## Ba2PtO2F2 (I4/mmm), -2.4% biaxial strain in the (110) plane
MACE-MPA-0 (machine-learned potential) results
volume per atom: 17.6 Å^3/atom

## cobalt vanadium phosphide (CoV3P4) (Pm, no. 6)
GGA-PBEsol results
E_form: -0.82 eV atom⁻¹

## ZrHf3S7Se (P3m1, no. 156)
TASK results
harmonic average of the effective mass of holes over crystal directions: 0.370 m_0

## FeCl2 (ferrous chloride), two-dimensional structure
GGA-PBEsol results
net spin moment: 1.33 μB/atom